DFT results

SrB2C2 (P4/mbm), (100) surface plane, 5.4 Å thick film by HSE06 => VBM depth below vacuum 4.59 eV
Mg2RhIn (Cmcm) by r2SCAN => DOS within ~0.4 eV of EF 0.411 states/eV per atom, Rh3In–Mg3In mixing energy (P63/mmc endmembers as reference) -247.3 meV atom⁻¹
ScCu3Ga2 (P6_3/mmc), Ti_Sc defect, 1/6 substitution by r2SCAN => DOS within ~0.4 eV of EF 0.357 states/eV per atom
Hf2ZrSe2Te4 (P3m1), P_Se defect (next to 3 Zr), 1/8 substitution by r2SCAN+D3(BJ) => ΔE_sub 1.57 eV